First-principles data

Q: What does r2SCAN+rVV10 give for P3121 GeO2(10-10) on Fm-3m Au(111) (remark: this method missed its lab check)?
A: The cross-plane DC dielectric constant of the film is 6.44.

Task: estimate the r2SCAN+rVV10 result for the SrZrO3(101) [Pnma]/Pd(100) [Fm-3m] interface (remark: it rests on a soft mode; this method missed its lab check).
Answer: cross-plane DC dielectric constant of the film 32.2